Computed values

We ran HSE06 on the (10-12) surface of TbAl3Cl12 (P3112) (ending in Cl over 2 Cl, from the bulk band edges) (remark: 4f levels left out) and found that its electron affinity (EA) is 3.4 eV. When the (110) facet of eulytite (Bi4Si3O12) (terminated by half a layer of O, with half a layer of Bi, half a layer of O, Si, 2 O, Bi, O, O, Si, O, O, Bi, 2 O, Si and 2 O beneath, from the bulk band edges) is calculated with r2SCAN, the electron affinity (EA) is 2.1 eV.